First-principles data

Os2TlP2 [I4/mmm] was studied in r²SCAN+rVV10, where its volume equals 20.3 Å³ per atom. orthorhombic Y3Ni2Ge3Si [Amm2] was studied in r²SCAN, where its formation energy equals -0.79 eV per atom. Within HSE, rhombohedral Th3Zr2Pt5Sn5 [R3m] is found to have a theoretical band gap of 1.05 eV. orthorhombic Ni2Ga [Pnma] (spin polarization neglected) was studied in GGA-PBE, where its formation energy equals -0.34 eV per atom. Within r²SCAN, hexagonal KCr2SbO6 [P6_322] is found to have a formation energy of -1.64 eV per atom. (H3O)Li2(HSO4)(SO4)·H2O [P1] was studied in r²SCAN, where its volume equals 9.0 Å³ per atom. Within r²SCAN, rhombohedral LaF3 [R-3c] is found to have a net magnetic moment of 0.00 μB per atom. cubic Rb2CaMnF6 [Fm-3m] was studied in r²SCAN, where its volume equals 16.3 Å³ per atom. orthorhombic Ti5Be2B4 [Imm2] (compare: mixture) was studied in BEEF-vdW, where its formation energy in BEEF-vdW equals -0.629 eV per atom, its spread of the formation energy over BEEF-vdW's ensemble equals 0.065 eV per atom, its spread of the energy above the mixture of its competing phases equals 10 meV per atom and its share of the ensemble in which it lies below the mixture of its competing phases equals 0.0 %. Within r²SCAN, orthorhombic ZrPtAl [Pnma] is found to have a density of 9.79 g/cm³, a cohesive energy of 6.12 eV/atom and a states at Fermi level of 0.503 per eV per atom. Within r²SCAN, orthorhombic LiMnTe2 [Pnnm] is found to have a largest atomic moment of 4.11 μB, a magnetisation of 0.48 T, a size of the spin polarisation at Fermi level of 94 % and a lead of parallel spins over the best other order of 70.2 meV per magnetic atom. Within r²SCAN0, trigonal Rb2LiAlF6 [P-3m1] is found to have a net magnetic moment of 0.00 μB per atom.